First-principles data

Q: What does r2SCAN+rVV10 with spin–orbit coupling give for Ge adatom on a freestanding 2H-MoTe₂ monolayer (remark: such values missed their lab check)?
A: The ε(0/-1) − Ev is 1.29 eV, the Ec − ε(0/-1) is -0.26 eV and the CTL (0/-1) w.r.t. vacuum is -3.65 eV.

Task: estimate the GGA-PBEsol result for a 5-atom Ir cluster on bare monoclinic ZrO2(-111) (lowest form found, unreacted with the surface) (remark: the same calculation in r2SCAN+rVV10 missed its lab check).
Answer: energy per atom relative to the bulk metal 2.55 eV and Eb = (E_slab + n E_atom − E_cluster/slab)/n 5.83 eV

Task: estimate the r2SCAN with HSE06 band edges result for Sr on Be's site in wurtzite BeO in P63mc (in the growth that favours it most, with chemical potentials relative to the elements of -0.1 eV for Sr and -0.05 eV for Be) (remark: not converged with the cell's size; not checked against measurements).
Answer: formation energy (charge 0, Fermi level at VBM) 5.72 eV, formation energy (charge -1, Fermi level at VBM) 15.07 eV, formation energy (charge -2, Fermi level at VBM) 23.82 eV and E_form (EF at midgap) 5.72 eV

Task: estimate the RPBE//rev-vdW-DF2 result for Ir(C2H4)2(acac) adsorbed on Ir(211) precovered with 7.7 O per nm² (1.82 nm² cell, acac: acetylacetonate) (remark: the same calculation in rev-vdW-DF2 missed its lab check on clean surfaces).
Answer: ΔE_ads (negative for stable adsorption) 0.12 eV

Task: estimate the rev-vdW-DF2 result for an ordered monolayer of the phosphonic acid C11H25O4P (R-PO(OH)2 → RPO3H* + ½ H2, R = 11-hydroxyundecyl) on pristine (111) facet of Rh (1-molecule cell, 4.02 molecules/nm²) (remark: this kind of calculation missed its lab check).
Answer: monolayer height, measured from the uncoated surface's highest atom to the molecules' highest atom with H omitted 13.4 Å

Q: What does LAK on r2SCAN geometries give for a metal with a share of the trapped electrons at an O vacancy holding one H (charge -1; with two electrons trapped on metals) in In₂O₃ with an amorphous structure (remark: such values missed their lab check, which had only other elements; a learned potential made the glass; most sites may ionize in a larger cell; some sites aren't minima in HSE06; some sites include a lasting rearrangement of the glass; most sites are probably less stable than at charge +1)?
A: The ¹¹⁵In C_Q magnitude (mean of the 5 sites with 5 O neighbors) is 179 MHz.

Task: estimate the HSE result for the aluminum-lanthanum pair (Al_Hf–La_Hf) in monoclinic HfO₂ (charge -1, spin 1/2, about C1 symmetry, nucleus: Hf with 7 O at 2.06 to 2.21 Å, 3.06 Å from the atom with the most spin) (remark: this charge is never the stable one; the isotropic part lacks core polarization).
Answer: smallest-magnitude principal value of the ¹⁷⁷Hf hyperfine tensor -8.98 MHz, ¹⁷⁷Hf principal hyperfine coupling constant (middle by magnitude) -9.31 MHz and largest-magnitude principal value of the ¹⁷⁷Hf hyperfine tensor -10.5 MHz

Q: What does HSE06 on r2SCAN geometries give for an O atom (bonded to 1 In and 2 Ga; 4.00 Å from the defect) at interstitial H (charge -1; as a hydroxyl; nearest metals Ga at 2.4 Å, In at 2.5 Å, In at 2.7 Å, In at 2.9 Å and In at 3.0 Å) in amorphous indium gallium oxide with an atomic In:Ga ratio of 2:1 (remark: such values missed their lab check; a learned potential made the glass; the structure isn't a minimum in HSE06; it may ionize in a larger cell; metals trap two of the electrons, and in HSE06 such forms are almost never as stable as charge +1)?
A: The ¹⁷O quadrupole coupling constant (C_Q) is 3.97 MHz.

Task: estimate the PBEsol on HSE06 geometries result for a regular C-C bond with added F (charge +1; 0.2 Å into the 4H-SiC from the interface at the Si face (0001) of 4H-SiC; nearest its centre are C at 1.0 Å, C at 1.6 Å and C at 1.9 Å) in a stack of SiO₂ on the {0001} faces of 4H-SiC (structural model 4) (remark: atoms' shifts narrowly missed their lab check; one small model of the interface; the passivant doesn't stay bonded at the defect; a bond of the stack has broken; the named bond stays whole, and another breaks).
Answer: initial-state O 1s BE with the defect minus that without it, for one atom 3.0 Å from the defect center 0.43 eV, initial-state O 1s core-level shift (CLS) in binding energy due to the defect for a single atom at 3.1 Å from its centre (lower in value of 2 inequivalent sites there) 0.39 eV, defect-induced O 1s BE shift without final-state effects (one atom 3.1 Å from the defect center, higher signed value of the 2 site types there) 0.93 eV, initial-state Si 2p core-level shift (CLS) in binding energy due to the defect for a single atom at 3.3 Å from its centre (lower in value of 2 inequivalent sites there) 0.57 eV, defect-induced Si 2p BE shift without final-state effects (one atom 3.3 Å from the defect center, higher signed value of the 2 site types there) 0.81 eV and initial-state Si 2p BE with the defect minus that without it, for one atom 3.5 Å from the defect center 0.81 eV

Q: What does GGA-PBEsol give for the band of the Si-O stretch of OH bonded to Hf and Si (2 modes per cell) at the reacting site after the step O-H* + HfCl4 → O-HfCl3* + HCl on α-quartz SiO₂(10-10) with 7.6 vicinal SiOH/nm² (in-plane cell area of 1.3 nm²) (remark: not checked against measurements; the product may have lower forms; rough, from few k-points)?
A: The absolute IR intensity A per cell (E ∥ surface, both directions summed) is 550 km/mol.

Q: What does RPBE//r2SCAN+rVV10 give for the etch step (*N)2(*NH)Si(OH) + HCl(g) → (*N)2(*NH)SiCl + H2O(g) (HCl replacing OH) on β-Si3N4(0001) with 6.0 NH2 and 6.0 NH per nm² (1.50 nm² cell) (remark: not checked against measurements)?
A: The ΣE(isolated products) − ΣE(isolated reactants) is 0.29 eV, the reaction energy from separated reactants to adsorbed products is 0.25 eV and the energy required to desorb the volatile reaction product is 0.04 eV.

Task: estimate the rev-vdW-DF2//r2SCAN+rVV10 result for the reaction Al* + 3 F* + 2 PEt3(g) → Al vacancy + AlF3(PEt3)2(g) at a top Al atom (originally bonded to 3 O and 3 F) on fluorinated α-Al2O3(0001), with 15.3 F per nm² (1.37 nm² cell) (remark: not checked against measurements).
Answer: overall energy of reaction per atom etched 1.83 eV

Task: estimate the rev-vdW-DF2//r2SCAN+rVV10 result for the removal of one surface atom as H2S(g) on 1L-MoS₂ after adsorption of 1.4 H/nm² (surface area of 1.40 nm² per cell) (remark: not checked against measurements; an upper bound).
Answer: energy required for removal at the least strongly held site found, any ligands being taken from the surface 0.24 eV

Task: estimate the HSE06 (relaxed in HSE06) result for fluorine incorporated in place of oxygen in an amorphous oxide of In, Ga and Zn in the atomic ratio 5:1:3 (O site originally coordinated by Ga (1.88 Å) and three In (2.16, 2.18 and 2.23 Å)) (remark: a learned potential made the glass; not checked against measurements; one site in one model).
Answer: Fermi level, counted upwards from the conduction band minimum, at which the ion takes two electrons and parts into a neutral O vacancy and a distant ion (charge +1) 1.00 eV

Task: estimate the LAK on r2SCAN geometries result for an H atom (neighbours Ga at 1.64 Å (which has 3 O), In at 2.20 Å (5 O); nearest O at 2.59 and 2.75 Å) at an O vacancy holding one H (charge 0; as H on metal; the missing O was bonded to 1 In and 2 Ga; nearest metals Ga at 1.7 Å, Ga at 1.9 Å, In at 2.4 Å, Ga at 3.4 Å and Zn at 3.5 Å) in amorphous 1:4:1 indium-gallium-zinc oxide (remark: not checked against measurements; a learned potential made the glass; it may ionize in a larger cell; this form is never the stable one in HSE06).
Answer: isotropic hyperfine constant A_iso of ¹H 106 MHz, principal ¹H hyperfine coupling constant of least magnitude 99.0 MHz, principal value of A(¹H) with the second-largest magnitude 101 MHz and largest-magnitude eigenvalue of the ¹H hyperfine matrix 116 MHz

Task: estimate the rev-vdW-DF2 result for OH on Cl-precovered Mo(321) (7.2 Cl/nm²) (in-plane cell area 1.11 nm²).
Answer: Bader charge on the adsorbate (net) -0.55 e, adsorption-induced work function change -0.13 eV and highest adsorbate normal-mode frequency (harmonic approximation) 3603 cm⁻¹